MoWS4, two-dimensional structure, +1% equibiaxial in-plane strain; HSE06@PBE; calculated E_g (direct): 2.143 eV
BaB2ZrO6 (R-3), -3% biaxial strain in the (0001) plane, other dimensions held; PW91; calculated E_g (direct): 4.803 eV